[DFT (r2SCAN)] Be2Sn2AsP3 in C2: specific heat at constant volume at 298 K = 0.391 J/(g K)
[r²SCAN with spin–orbit coupling] La2AlN3 in C2/c, mobile electrons: (S²σ/τ)_max at T = 300 K = 8.7 ×10¹⁰ W/(m K² s), (S²σ/τ)_max at T = 600 K = 25 ×10¹⁰ W/(m K² s), (S²σ/τ)_max at T = 900 K = 40 ×10¹⁰ W/(m K² s)
[DFT (r2SCAN)] SrNi2P4 in Fddd: shortest Ni–P bond length = 2.19 Å, shortest Sr–P bond length = 3.12 Å
[DFT (r2SCAN)] Sr6YAl(BO3)6 in R-3: hole Fröhlich coupling constant = 15, Fröhlich coupling constant αe = 2.8
[HSE06 with spin–orbit coupling] La6MoO12 in R-3, holes (remark: The holes are so heavy that they may hop rather than move in bands, which the calculation assumes): Seebeck coefficient at 600 K and a carrier concentration of 1e+18 cm⁻³ = 826 μV K⁻¹, Seebeck coefficient at 600 K and a carrier concentration of 1e+19 cm⁻³ = 628 μV K⁻¹, Seebeck coefficient at 600 K and a carrier concentration of 1e+20 cm⁻³ = 430 μV K⁻¹, Seebeck coefficient at 600 K and a carrier concentration of 1e+21 cm⁻³ = 229 μV K⁻¹
[DFT (r2SCAN)] TbNiIn in P-62m: Tb-projected ⟨ωph⟩ = 94 cm^-1, Ni-projected ⟨ωph⟩ = 136 cm^-1, In-projected ⟨ωph⟩ = 117 cm^-1
[DFT (r2SCAN)] Ba3Pb2(BO3)3Cl in C2221 (remark: signs depend on the cell's orientation): piezoelectric charge coefficient d14 = 5.6 pC/N, piezoelectric charge coefficient d25 = 4.3 pC/N, piezoelectric charge coefficient d36 = -5.1 pC/N
[DFT (r2SCAN)] Na2PdF4 in P2_1/c, for T = 300 K: median mean free path of heat-carrying phonons = 15 nm, median group speed of heat-conducting phonon modes = 2.1 km/s, median lifetime of the phonons responsible for heat conduction = 6.4 ps
[DFT (r2SCAN)] Hf3Zn3N in Fd-3m, for T = 600 K: median mean free path of heat-carrying phonons = 16 nm, median group speed of heat-conducting phonon modes = 2.4 km/s, median lifetime of the phonons responsible for heat conduction = 7.6 ps
[DFT (r2SCAN)] AgHgPS4 in Pc: elastic tensor component C44 = 16.2 GPa, elastic tensor component C55 = 16.8 GPa, elastic tensor component C66 = 12.6 GPa, elastic tensor component C15 = 3.8 GPa, elastic tensor component C25 = -1.9 GPa, elastic tensor component C35 = -2.2 GPa
[r²SCAN+U] Mg2MnO4 in Cmmm, for T = 300 K: percentage ratio of third-order to harmonic forces under classical thermal sampling = 13, percent of heat-carrying phonon scattering due to four-phonon processes = 4, percentage contribution of tunneling to thermal conductivity = 1
[DFT (r2SCAN)] Na3LiP2O7 in C222_1 (remark: signs depend on the cell's orientation): piezoelectric tensor component e14 = -0.06 C m⁻², piezoelectric tensor component e25 = -0.30 C m⁻², piezoelectric tensor component e36 = 0.40 C m⁻²
[HSE06 with spin–orbit coupling] Ag2GaAlS4 in I-4, mobile electrons: Seebeck coefficient at 300 K and a carrier concentration of 1e+18 cm⁻³ = -301 μV K⁻¹, Seebeck coefficient at 300 K and a carrier concentration of 1e+19 cm⁻³ = -126 μV K⁻¹, Seebeck coefficient at 300 K and a carrier concentration of 1e+20 cm⁻³ = -33 μV K⁻¹
[DFT (r2SCAN)] Cs4Pa3O10 in I4/mmm: centroid of the phonon DOS = 219 cm^-1, θD (from mean phonon frequency) = 419 K, largest phonon DOS gap = 0 cm^-1, zero-point vibrational energy (ZPVE) = 40.7 meV atom⁻¹, specific heat at constant volume at 298 K = 0.273 J/(g K)
[r²SCAN+rVV10] cubic BaCl2 in Fm-3m, for T = 300 K: frequency at which the normalised accumulated lattice thermal conductivity reaches 50% = 42 cm^-1, frequency at which the normalised accumulated lattice thermal conductivity reaches 90% = 136 cm^-1
[r²SCAN+rVV10] AgBiP2S6 in P-1, for T = 300 K: frequency at which the normalised accumulated lattice thermal conductivity reaches 50% = 21 cm^-1, frequency at which the normalised accumulated lattice thermal conductivity reaches 90% = 101 cm^-1
[DFT (r2SCAN)] SrMgH4 in Cmc21: Kurtz–Perry effective second-harmonic generation coefficient dKP = 1.68 pm/V, d_max for E(2ω) ∥ E(ω) = 3.87 pm/V, Miller's delta = 0.077 pm/V
[DFT (r2SCAN)] SrSnO3 in R-3: formation enthalpy = -2.42 eV/atom
[r²SCAN with spin–orbit coupling] In3AsS3 in Cm (remark: The undoped crystal's own electrons and holes change the coefficient by 10 μV/K or more up to 10¹⁹ per cm³ at 900 K, and the second set's often at heavier doping and lower temperature too. Those values hang on the gap, and on giving electrons and holes the same relaxation time. r2SCAN usually makes a gap too narrow. HSE06 gives these bands a gap of 1.25 eV): σ/τ (undoped, 600 K) = 0.0036 ×10¹⁸ per Ω m s, σ/τ (undoped, 900 K) = 0.071 ×10¹⁸ per Ω m s
[DFT (r2SCAN)] LiInW2O8 in C2/c, for T = 300 K: median mean free path of heat-carrying phonons = 24 nm, median group speed of heat-conducting phonon modes = 2.4 km/s, median lifetime of the phonons responsible for heat conduction = 9.3 ps
[r²SCAN and r²SCAN+rVV10] ordered Mg0.5Cd0.5Te in R3m: largest component of the Pockels tensor = 4.53 pm/V, maximum electro-optic figure of merit n³r = 68.3 pm/V, maximum electro-optic figure of merit n³r/ε (ε along the field) = 7.86 pm/V
[HSE06 with spin–orbit coupling] Ba4VN4 in P-1: thermoelectric power of the undoped crystal along its least conducting principal axis at 300 K = -411 μV K⁻¹, thermoelectric power of the undoped crystal along its least conducting principal axis at 600 K = -308 μV K⁻¹, thermoelectric power of the undoped crystal along its least conducting principal axis at 900 K = -264 μV K⁻¹
[HSE06 with spin–orbit coupling] Ba2CaO3 in P-3m1, electrons: Seebeck coefficient at 900 K and a carrier concentration of 1e+18 cm⁻³ = -663 μV K⁻¹, Seebeck coefficient at 900 K and a carrier concentration of 1e+19 cm⁻³ = -465 μV K⁻¹, Seebeck coefficient at 900 K and a carrier concentration of 1e+20 cm⁻³ = -270 μV K⁻¹, Seebeck coefficient at 900 K and a carrier concentration of 1e+21 cm⁻³ = -101 μV K⁻¹
[r²SCAN+U] perovskite FeTiO3 in Pnma (remark: has imaginary modes): phonon ω_min (imaginary modes negative) = -127 cm^-1, ω_max = 758 cm^-1